* cubic BP, Rh(B): DD-RSH-CAM distance from the Rh atom to its nearest neighbour, P (charge +2) 2.17 Å, displacement of the Rh atom from the lattice site (charge +2) 0.10 Å, distance from the Rh atom to its nearest neighbour, P (charge +1) 2.17 Å, displacement of the Rh atom from the lattice site (charge +1) 0.10 Å, distance from the Rh atom to its nearest neighbour, P (charge 0) 2.13 Å, displacement of the Rh atom from the lattice site (charge 0) 0.32 Å